Simulation summary

- layered hexagonal (held flat) ZnO with Ge on 4.17% of the cation sites and compensating vacancies on 4.17% of the cation sites, stress-free, one quasi-random Zn44Ge2O48 cell: r²SCAN+rVV10 effective coordination of Zn atoms 4.4, mean Zn bond length 2.017 Å, effective coordination of Ge atoms 4.5, mean Ge bond length 1.836 Å, effective coordination of O atoms 4.2, mean O bond length 2.003 Å
- perovskite (SrHfO3)_8 cell with Zn occupying 1 and Nb occupying 2 of the Hf positions, most stable of the configurations tested, unstressed P-1 structure: r²SCAN+rVV10 (remark: not checked against measurements) Zn-site ECoN 5.9, maximum zinc offset with respect to its site in the ideal structure 0.00 Å, mean niobium–ligand distance 1.986 Å, shortest Nb–X bond (X = any bonded atom) 1.940 Å, Nb-site ECoN 5.9, maximum niobium offset with respect to its site in the ideal structure 0.00 Å
- ZB ZnO containing aluminum dopants on 8.33% of cation sites and compensating cation vacancies at a site fraction of 4.17%, unstressed, disorder represented by a single Zn42Al4O48 quasirandom cell: r²SCAN+rVV10 effective coordination of Zn atoms 3.9, mean Zn bond length 1.962 Å, effective coordination of Al atoms 3.9, mean Al bond length 1.776 Å, effective coordination of O atoms 3.7, mean O bond length 1.936 Å
- rock salt Zn0.67Mg0.33O with S on 4.17% of the anion sites, stress-free, one quasi-random Zn32Mg16O46S2 cell: r²SCAN+rVV10 effective coordination of Zn atoms 5.8, mean Zn bond length 2.139 Å, effective coordination of Mg atoms 6.0, mean Mg bond length 2.111 Å, effective coordination of O atoms 5.9, mean O bond length 2.124 Å